According to DFT (PBEsol), Al3 Ga1 Mg2 O8 in R3m, no. 160 (under biaxial strain of -1.2% in the (10-10) plane) has an energy relative to the unstrained cell of 3.471 meV/atom and a mean in-plane stress, positive in tension of -4.561 GPa. At the DFT (PBEsol) level, Fe1 Ni1 Pt2 in P4/mmm, no. 123 (ε_[100] = -1%, uniaxial) shows a density of states within about 0.2 eV of the Fermi level of 0.931 states/eV per atom, a spin polarisation near the Fermi level of -55.21 %, a largest spin moment on one atom of 3.103 μB, an energy relative to the unstrained cell of 0.885 meV/atom and a uniaxial stress, positive in tension of -2.068 GPa.